First-principles data

We ran r²SCAN on the (11-20) face of TiNbAlC (space group P-6m2) (7.7 Å slab) and found that its density of states within about 0.2 eV of the Fermi level is 0.530 states/eV per atom.
We ran r2SCAN+rVV10 on a 2D form of 3R-molybdenum disulfide (space group R3m) (3-layer) (remark: doubtful) and found that its electron affinity is 4.43 eV. When MoS2 (P63/mmc) is measured, the electron affinity is 4 eV.
When a neutral Ti vacancy (next to 4 C and 2 N) in Ti2CN (space group P-1) (32-atom cell) is calculated with r²SCAN, the density of states within about 0.4 eV of the Fermi level is 0.213 states/eV per atom.
We ran GGA-PBEsol on the (110) face of monoclinic indium germanate (16.0 Å slab) and found that its ionization potential is 7.20 eV.
We ran MACE-MPA-0 (machine-learned potential) on a Pb_In center (site 2 of 3) in In3Al2AsSb4 (space group Cm) (site fraction 1/9) and found that its substitution energy is 0.72 eV.
When cobalt(III) bromide (space group P6_3/mcm) is calculated with rev-vdW-DF2, the calculated band gap is 0.71 eV.
When Ni2AsBi (space group P-6m2) is calculated with GGA-PBEsol, the lowest optical phonon at the zone centre (negative if imaginary) is 117.8 cm⁻¹.
When a neutral Va_Hg center in MgHgSe2 (space group Cm) (+2% biaxial strain in the (10-10) plane (cubic {211}), 36-atom supercell, referenced to the pure elements) is calculated with GGA-PBE (remark: doubtful: it includes the strain energy of another functional's geometry), the formation energy is 1.91 eV.
When a neutral Va_Pb center in PbTiO2S (space group P4mm) (relative to the pure elements, supercell of 30 atoms) is calculated with GGA-PBE, the formation energy is 2.81 eV.
When the (100) face of Mg4ZnO5 (space group C2/m) (8.6 Å slab) is calculated with r²SCAN, the ionization potential is 4.46 eV.
When B2AsN (space group P-4m2) is calculated with GFN1-xTB (tight binding), the shear modulus (Hill average) is 168.2 GPa, the Young's modulus (Hill average) is 401.6 GPa, the energy of mixing from BAs and BN in the F-43m structure is 631.9 meV/atom, the Poisson's ratio (Hill average) is 0.194, the longitudinal speed of sound in a polycrystal is 9.609 km/s and the transverse speed of sound in a polycrystal is 5.919 km/s.
We ran SCAN on the (010) face of NbVO5 (space group Cm) (7.5 Å slab) and found that its electron affinity is 5.10 eV.
We ran GGA-PBE on AuAg3 (space group P6_3/mmc) and found that its formation energy is -0.04 eV per atom.
We ran GGA-PBEsol on a neutral Va_C center (site 1 of 6) in SnSiC2 (space group P3m1) (36 atoms per supercell) and found that its mean outward shift of the defect site's first shell of neighbours is -0.068 Å and its largest shift of a host atom is 0.146 Å.
We ran GGA-PBEsol on a neutral Mo-on-Se antisite in a sheet of MoSeTe (36-atom cell) and found that its net spin moment of the cell is 2 μB.
We ran GGA-PBEsol on W4Mo (space group C2/m) and found that its lattice constant a is 3.151 Å, its lattice constant b is 22.27 Å and its lattice constant c is 2.727 Å.